compound & case & functional & remark & Zn 2p BE shift due to initial-state effects, relative to the Zn-on-Cu defect at q = +1 [eV] \\
\hline
cuprite Cu$_{2}$O & zinc substitutional on copper paired with a nitrogen substitutional on oxygen ($\mathrm{Zn_{Cu}}$–$\mathrm{N_{O}}$), charge 0, atom: Zn with 1 N at 1.83 Å and 1 O at 1.86 Å, part of the defect & r2SCAN ΔSCF & such values missed their lab check, which had only other elements & -0.68 \\